Simulation summary

r²SCAN+U shifted to the HSE06 gap predicts that PbUF₆ (Fm3̄m, cubic) has an E_onset (direct absorption, α = 10/μm) of 6.37 eV, a direct contribution to the absorption coefficient at 589 nm of 0.00 per μm and a η_max of an ideal 0.5 μm thick solar cell (direct transitions only) of 0.2 %.

r²SCAN+rVV10 shifted to the HSE06 gap predicts that C₃₂H₃₂N₂O₂ (P1̄, triclinic) has an E_onset (direct absorption, α = 10/μm) of 2.03 eV and a η_max of an ideal 0.5 μm thick solar cell (direct transitions only) of 21.5 %.

r²SCAN+U+rVV10 shifted to the HSE06 gap gives Na₆TiBr₈ (R3̄m, rhombohedral) an E_onset (direct absorption, α = 10/μm) of 5.88 eV, a direct contribution to the absorption coefficient at 589 nm of 0.00 per μm and a η_max of an ideal 0.5 μm thick solar cell (direct transitions only) of 0.5 %.

r²SCAN+rVV10 shifted to the HSE06 gap predicts that HgNbBr₆ (C2/m, monoclinic) has an E_onset (direct absorption, α = 10/μm) of 2.06 eV and a η_max of an ideal 0.5 μm thick solar cell (direct transitions only) of 19.0 %.

r²SCAN+rVV10 shifted to the HSE06 gap gives Cs₂PbZnBr₆ (Fm3̄m, cubic) an E_onset (direct absorption, α = 10/μm) of 3.45 eV, a direct contribution to the absorption coefficient at 589 nm of 0.00 per μm and a η_max of an ideal 0.5 μm thick solar cell (direct transitions only) of 1.1 %.

r²SCAN+rVV10 shifted to the HSE06 gap gives PtC₈H₁₂S₄ (P1̄, triclinic) an E_onset (direct absorption, α = 10/μm) of 0.99 eV and a η_max of an ideal 0.5 μm thick solar cell (direct transitions only) of 20.2 %.

r²SCAN shifted to the HSE06 gap gives Cs₂TlAlF₆ (Fm3̄m, cubic) an E_onset (direct absorption, α = 10/μm) of 7.02 eV, a direct contribution to the absorption coefficient at 589 nm of 0.00 per μm and a η_max of an ideal 0.5 μm thick solar cell (direct transitions only) of 0.0 %.

r²SCAN+rVV10 shifted to the HSE06 gap predicts that BaYMnSe₄ (P1̄, triclinic) has an E_onset (direct absorption, α = 10/μm) of 1.08 eV and a η_max of an ideal 0.5 μm thick solar cell (direct transitions only) of 30.4 %.

r²SCAN+rVV10 shifted to the HSE06 gap gives Fr₂AcAgCl₆ (Fm3̄m, cubic) an E_onset (direct absorption, α = 10/μm) of 6.09 eV, a direct contribution to the absorption coefficient at 589 nm of 0.00 per μm and a η_max of an ideal 0.5 μm thick solar cell (direct transitions only) of 0.0 %.

r²SCAN+rVV10 shifted to the HSE06 gap predicts that Fr₂PtCl₆ (Fm3̄m, cubic) has an E_onset (direct absorption, α = 10/μm) of 4.18 eV, a direct contribution to the absorption coefficient at 589 nm of 0.00 per μm and a η_max of an ideal 0.5 μm thick solar cell (direct transitions only) of 0.5 %.

r²SCAN+rVV10 shifted to the HSE06 gap predicts that Cs₂SCl₆ (Fm3̄m, cubic) has an E_onset (direct absorption, α = 10/μm) of 3.20 eV, a direct contribution to the absorption coefficient at 589 nm of 0.00 per μm and a η_max of an ideal 0.5 μm thick solar cell (direct transitions only) of 2.9 %.

r²SCAN shifted to the HSE06 gap predicts that Li₃GaN₂ (Ia3̄, cubic) has an E_onset (direct absorption, α = 10/μm) of 4.40 eV, a direct contribution to the absorption coefficient at 589 nm of 0.00 per μm and a η_max of an ideal 0.5 μm thick solar cell (direct transitions only) of 0.3 %.

r²SCAN+U shifted to the HSE06 gap gives Tl₄CaMn₃F₁₂ (Im3̄m, cubic) an E_onset (direct absorption, α = 10/μm) of 5.89 eV, a direct contribution to the absorption coefficient at 589 nm of 0.00 per μm and a η_max of an ideal 0.5 μm thick solar cell (direct transitions only) of 0.0 %.

r²SCAN shifted to the HSE06 gap predicts that K₂InNpO₆ (Fm3̄m, cubic) has an E_onset (direct absorption, α = 10/μm) of 3.88 eV, a direct contribution to the absorption coefficient at 589 nm of 0.00 per μm and a η_max of an ideal 0.5 μm thick solar cell (direct transitions only) of 0.6 %.

r²SCAN shifted to the HSE06 gap gives aluminate sodalite Ca₄Al₆WO₁₆ (I4̄3m, cubic) an E_onset (direct absorption, α = 10/μm) of 6.45 eV, a direct contribution to the absorption coefficient at 589 nm of 0.00 per μm and a η_max of an ideal 0.5 μm thick solar cell (direct transitions only) of 0.0 %.

r²SCAN+U shifted to the HSE06 gap predicts that Co₂Ti₃P₆TeO₂₄ (R3, rhombohedral) has an E_onset (direct absorption, α = 10/μm) of 1.72 eV and a η_max of an ideal 0.5 μm thick solar cell (direct transitions only) of 15.8 %.

r²SCAN+U shifted to the HSE06 gap predicts that K₂ZnNiF₆ (Fm3̄m, cubic) has an E_onset (direct absorption, α = 10/μm) of 7.16 eV, a direct contribution to the absorption coefficient at 589 nm of 0.00 per μm and a η_max of an ideal 0.5 μm thick solar cell (direct transitions only) of 0.0 %.

r²SCAN shifted to the HSE06 gap gives Rb₂YPuO₆ (Fm3̄m, cubic) an E_onset (direct absorption, α = 10/μm) of 3.13 eV, a direct contribution to the absorption coefficient at 589 nm of 0.00 per μm and a η_max of an ideal 0.5 μm thick solar cell (direct transitions only) of 3.3 %.

r²SCAN shifted to the HSE06 gap gives CsMgF₃ (Pm3̄m, cubic) an E_onset (direct absorption, α = 10/μm) of 9.86 eV, a direct contribution to the absorption coefficient at 589 nm of 0.00 per μm and a η_max of an ideal 0.5 μm thick solar cell (direct transitions only) of 0.0 %.

r²SCAN+U shifted to the HSE06 gap predicts that Li6NiF8 (Fm-3m) has an E_onset (direct absorption, α = 10/μm) of 8.63 eV, a direct contribution to the absorption coefficient at 589 nm of 0.00 per μm and a η_max of an ideal 0.5 μm thick solar cell (direct transitions only) of 0.0 %.

r²SCAN+U shifted to the HSE06 gap gives BaLaFeTiO₆ (F4̄3m, cubic) an E_onset (direct absorption, α = 10/μm) of 4.22 eV, a direct contribution to the absorption coefficient at 589 nm of 0.00 per μm and a η_max of an ideal 0.5 μm thick solar cell (direct transitions only) of 1.5 %.

r²SCAN+U shifted to the HSE06 gap gives Mg₆FeO₈ (Fm3̄m, cubic) an E_onset (direct absorption, α = 10/μm) of 4.46 eV, a direct contribution to the absorption coefficient at 589 nm of 0.00 per μm and a η_max of an ideal 0.5 μm thick solar cell (direct transitions only) of 0.3 %.

r²SCAN shifted to the HSE06 gap predicts that K₂RhS₂ (Immm, orthorhombic) has an E_onset (direct absorption, α = 10/μm) of 1.57 eV.

r²SCAN shifted to the HSE06 gap gives Fr2TlYbF6 (Fm-3m) an E_onset (direct absorption, α = 10/μm) of 5.51 eV, a direct contribution to the absorption coefficient at 589 nm of 0.00 per μm and a η_max of an ideal 0.5 μm thick solar cell (direct transitions only) of 0.0 %.

r²SCAN+rVV10 shifted to the HSE06 gap predicts that GeF4 (I-43m) has an E_onset (direct absorption, α = 10/μm) of 8.43 eV, a direct contribution to the absorption coefficient at 589 nm of 0.00 per μm and a η_max of an ideal 0.5 μm thick solar cell (direct transitions only) of 0.0 %.

r²SCAN+U shifted to the HSE06 gap predicts that CaLaMo2O6 (Pm) has an E_onset (direct absorption, α = 10/μm) of 1.82 eV and a η_max of an ideal 0.5 μm thick solar cell (direct transitions only) of 26.5 %.

r²SCAN shifted to the HSE06 gap gives Fr2NaTlF6 (Fm-3m) an E_onset (direct absorption, α = 10/μm) of 6.10 eV, a direct contribution to the absorption coefficient at 589 nm of 0.00 per μm and a η_max of an ideal 0.5 μm thick solar cell (direct transitions only) of 0.0 %.

r²SCAN+rVV10 shifted to the HSE06 gap gives Pd₂N₂F₃ (C2/m, monoclinic) an E_onset (direct absorption, α = 10/μm) of 0.86 eV and a η_max of an ideal 0.5 μm thick solar cell (direct transitions only) of 24.9 %.

r²SCAN shifted to the HSE06 gap gives cubic Pb₂MgTeO₆ an E_onset (direct absorption, α = 10/μm) of 5.01 eV, a direct contribution to the absorption coefficient at 589 nm of 0.00 per μm and a η_max of an ideal 0.5 μm thick solar cell (direct transitions only) of 0.0 %.

r²SCAN+rVV10 shifted to the HSE06 gap predicts that antifluorite K2ReCl6 (Fm-3m) has an E_onset (direct absorption, α = 10/μm) of 3.29 eV, a direct contribution to the absorption coefficient at 589 nm of 0.00 per μm and a η_max of an ideal 0.5 μm thick solar cell (direct transitions only) of 1.3 %.

r²SCAN shifted to the HSE06 gap predicts that LiTaO₃ (P2₁3, cubic) has an E_onset (direct absorption, α = 10/μm) of 5.42 eV, a direct contribution to the absorption coefficient at 589 nm of 0.00 per μm and a η_max of an ideal 0.5 μm thick solar cell (direct transitions only) of 0.0 %.

r²SCAN+rVV10 shifted to the HSE06 gap gives ordered Cs₀.₂₅Na₀.₇₅SrCl₃ (Im3̄, cubic) an E_onset (direct absorption, α = 10/μm) of 7.33 eV, a direct contribution to the absorption coefficient at 589 nm of 0.00 per μm and a η_max of an ideal 0.5 μm thick solar cell (direct transitions only) of 0.0 %.